DFT results

Ta3TiMo2Pt2 in I4mm
functional: OFR2
remark: doubtful: it includes the strain energy of another functional's geometry
mixing energy relative to Ti2MoPt and Ta2MoPt in the P4/mmm structure: -14.76 meV/atom